Task: estimate the ωB97M-V//PBE0-D3(BJ) result for the gas-phase reaction SiEtCl3 → SiCl3 + Et.
Answer: reaction enthalpy for bond cleavage at 298 K 385.1 kJ mol⁻¹, G(products) − G(reactants) at 298 K and 1 bar 329 kJ mol⁻¹, G(products) − G(reactants) at 500 K and 1 bar 289 kJ mol⁻¹ and G(products) − G(reactants) at 700 K and 1 bar 251 kJ mol⁻¹

Q: What does CCSD(T)//PBE0-D3(BJ) give for the gas-phase reaction SiMe(OMe)3 → SiMe(OMe)2 + OMe (remark: not checked against measurements)?
A: The reaction enthalpy for bond cleavage at 298 K is 517.6 kJ mol⁻¹.

Q: What does r²SCAN-D4//PBE0-D3(BJ) give for the gas-phase reaction GaMe2Cl → GaMeCl + Me (remark: not checked against measurements)?
A: The reaction enthalpy for bond cleavage at 298 K is 288.8 kJ mol⁻¹.

Task: estimate the ωB97M(2)//PBE0-D3(BJ) result for the gas-phase reaction Ti(NMe2)4(PMe3) → Ti(NMe2)4 + PMe3 (remark: not checked against measurements).
Answer: reaction enthalpy for bond cleavage at 298 K 22.1 kJ mol⁻¹

Q: What does r²SCAN-D4//PBE0-D3(BJ) give for the gas-phase reaction ZnCl(OtBu) → ZnCl + OtBu (remark: not checked against measurements)?
A: The reaction enthalpy for bond cleavage at 298 K is 336.2 kJ mol⁻¹.

Task: estimate the ωB97M-V//PBE0-D3(BJ) result for the gas-phase reaction Hf(NEt2)4 → Hf(NEt2)3 + NEt2 (remark: not checked against measurements).
Answer: reaction enthalpy for bond cleavage at 298 K 398.0 kJ mol⁻¹, G(products) − G(reactants) at 298 K and 1 bar 335 kJ mol⁻¹, G(products) − G(reactants) at 500 K and 1 bar 291 kJ mol⁻¹ and G(products) − G(reactants) at 700 K and 1 bar 248 kJ mol⁻¹

Task: estimate the CCSD(T)//PBE0-D3(BJ) result for the gas-phase reaction BiH2(NCO) → BiH2 + NCO (remark: not checked against measurements).
Answer: reaction enthalpy for bond cleavage at 298 K 277.2 kJ mol⁻¹

Q: What does ωB97M(2)//PBE0-D3(BJ) give for the gas-phase reaction LiEt → Li + Et (remark: not checked against measurements)?
A: The reaction enthalpy for bond cleavage at 298 K is 166.5 kJ mol⁻¹.

Task: estimate the CCSD(T)//PBE0-D3(BJ) result for the gas-phase reaction B(allyl)Cl2 → BCl2 + allyl (remark: not checked against measurements; the program warned about an electronic state).
Answer: reaction enthalpy for bond cleavage at 298 K 371.4 kJ mol⁻¹

Q: What does ωB97M-V//PBE0-D3(BJ) give for the gas-phase reaction Te(vinyl)2 → Te(vinyl) + vinyl (remark: not checked against measurements)?
A: The reaction enthalpy for bond cleavage at 298 K is 252.6 kJ mol⁻¹, the G(products) − G(reactants) at 298 K and 1 bar is 202 kJ mol⁻¹, the G(products) − G(reactants) at 500 K and 1 bar is 167 kJ mol⁻¹ and the G(products) − G(reactants) at 700 K and 1 bar is 133 kJ mol⁻¹.

Q: What does r²SCAN-D4//PBE0-D3(BJ) give for the gas-phase reaction InH2(hmds) → InH2 + hmds (hmds: bis(trimethylsilyl)amido) (remark: not checked against measurements)?
A: The reaction enthalpy for bond cleavage at 298 K is 317.3 kJ mol⁻¹.

Q: What does PBE0-D3(BJ) give for the gas-phase reaction TaCl5(PMe3) → TaCl5 + PMe3 (remark: not checked against measurements)?
A: The reaction enthalpy for bond cleavage at 298 K is 139.2 kJ mol⁻¹ and the reaction entropy at 298 K and 1 bar is 158 J/(mol K).

Q: What does r²SCAN-D4//PBE0-D3(BJ) give for the gas-phase reaction TeH(iPr) → TeH + iPr (remark: spin-orbit coupling is treated only roughly)?
A: The reaction enthalpy for bond cleavage at 298 K is 181.4 kJ mol⁻¹.

Q: What does ωB97M-V//PBE0-D3(BJ) give for the gas-phase reaction GaMe2Br → GaMe2 + Br (remark: not checked against measurements)?
A: The reaction enthalpy for bond cleavage at 298 K is 390.9 kJ mol⁻¹, the G(products) − G(reactants) at 298 K and 1 bar is 352 kJ mol⁻¹, the G(products) − G(reactants) at 500 K and 1 bar is 325 kJ mol⁻¹ and the G(products) − G(reactants) at 700 K and 1 bar is 298 kJ mol⁻¹.

Q: What does r²SCAN-D4//PBE0-D3(BJ) give for the gas-phase reaction VHCl3 → VCl3 + H (remark: not checked against measurements)?
A: The reaction enthalpy for bond cleavage at 298 K is 194.5 kJ mol⁻¹.

Q: What does PBE0-D3(BJ) give for the gas-phase reaction Fe(CO)4(PH3) → Fe(CO)4 + PH3 (remark: this method missed its lab check; a ground state's spin is unsure)?
A: The reaction enthalpy for bond cleavage at 298 K is 131.8 kJ mol⁻¹ and the reaction entropy at 298 K and 1 bar is 179 J/(mol K).

Q: What does CCSD(T)//PBE0-D3(BJ) give for the gas-phase reaction Ta(NtBu)Me3 → Ta(NtBu)Me2 + Me?
A: The reaction enthalpy for bond cleavage at 298 K is 336.9 kJ mol⁻¹.

Q: What does CCSD(T)//PBE0-D3(BJ) give for the gas-phase reaction AsMe2(NMe2) → AsMe2 + NMe2 (remark: not checked against measurements)?
A: The reaction enthalpy for bond cleavage at 298 K is 243.7 kJ mol⁻¹.

Task: estimate the ωB97M(2)//PBE0-D3(BJ) result for the gas-phase reaction GeH(NMe2)3 → GeH(NMe2)2 + NMe2 (remark: not checked against measurements).
Answer: reaction enthalpy for bond cleavage at 298 K 316.3 kJ mol⁻¹

Task: estimate the CCSD(T)//PBE0-D3(BJ) result for the gas-phase reaction AlCl3(NMe3) → AlCl3 + NMe3.
Answer: reaction enthalpy for bond cleavage at 298 K 184.8 kJ mol⁻¹

Q: What does r²SCAN-D4//PBE0-D3(BJ) give for the gas-phase reaction Ag(hfac)(C2H4) → Ag(hfac) + C2H4 (hfac: hexafluoroacetylacetonato) (remark: not checked against measurements)?
A: The reaction enthalpy for bond cleavage at 298 K is 140.1 kJ mol⁻¹.

Task: estimate the PBE0-D3(BJ) result for the gas-phase reaction CrO2(OEt)2 → CrO2(OEt) + OEt (remark: not checked against measurements).
Answer: reaction enthalpy for bond cleavage at 298 K 277.8 kJ mol⁻¹ and reaction entropy at 298 K and 1 bar 213 J/(mol K)

Q: What does PBE0-D3(BJ) give for the gas-phase reaction GeMeCl3 → GeMeCl2 + Cl?
A: The reaction enthalpy for bond cleavage at 298 K is 387.0 kJ mol⁻¹ and the reaction entropy at 298 K and 1 bar is 149 J/(mol K).

Task: estimate the ωB97M(2)//PBE0-D3(BJ) result for the gas-phase reaction ReCp(vtms)(CO)2 → ReCp(vtms)(CO) + CO (vtms: vinyltrimethylsilane) (remark: not checked against measurements).
Answer: reaction enthalpy for bond cleavage at 298 K 209.6 kJ mol⁻¹